Calculated properties

At the r2SCAN+rVV10//rev-vdW-DF2 level, the loss of one H atom from adsorbed C2H5 to the Ir(111) surface, leaving CH3CH* and H* (remark: not checked against measurements) shows an energy change of the surface reaction, each species adsorbed on its own of -0.24 eV.
At the rev-vdW-DF2 level, the reaction CCHC(C)O* + O* → CCC(C)O* + OH* on Mo(321) (remark: not checked against measurements) shows an energy change of the surface reaction, each species adsorbed on its own of 0.83 eV.
According to rev-vdW-DF2, the elementary step CH3O* + * → CH3* + O* on TaSi2(10-12) with Si termination (remark: not checked against measurements; the surface itself rearranges) has an energy change of the surface reaction, each species adsorbed on its own of -1.27 eV.
At the ωB97M-V//r2SCAN+rVV10 level, the reaction O-H* + HfCl4 → O-HfCl3* + HCl at a full inhibitor layer of butylphosphonic acid (bound by BuPO3H2 + OH* → PC4H10O3* + H2O; 3.4 per nm²) on amorphous TiO2 with 4.1 OH per nm² (1.46 nm² cell) (remark: not checked against measurements; a surface atom is drawn up, over an unknown barrier; one patch of a glass that a learned potential made; other bonds change too) shows a reaction energy between isolated reactants and isolated products of 0.77 eV.
According to rev-vdW-DF2//r2SCAN+rVV10, the reaction PhCOOH → C7H5O2* + H* (by C-H scission; PhCOOH = benzoic acid) on W (110), bare (slab cell with a surface area of 1.13 nm²) (remark: not checked against measurements) has an energy of the adsorbed products relative to the separated reactants of -3.82 eV.
According to r2SCAN+rVV10//rev-vdW-DF2, the reaction Al(CH3CH(CH2)CH3)(Cp)* → Al(Cp)* + CH3CH(CH2)CH3* on Al-terminated γ-TiAl(110) (remark: this method puts whole depositions too far uphill; the slab's lower magnetic state isn't used) has an energy change of the surface reaction, each species adsorbed on its own of -0.07 eV.
According to rev-vdW-DF2, the reaction cyclo[CH2CH2CH2CH2CH2CH2]* → cyclo[CH2CH2CH2CH2CH2CH]* + H* on Ru(10-15) (remark: not checked against measurements) has an energy change of the surface reaction, each species adsorbed on its own of -0.34 eV.
According to optB88-vdW//rev-vdW-DF2, the reaction CuI* + Zn* → ZnI* + Cu* on Cu(111) (remark: this method puts whole depositions too far uphill) has an energy change of the surface reaction, each species adsorbed on its own of 0.18 eV.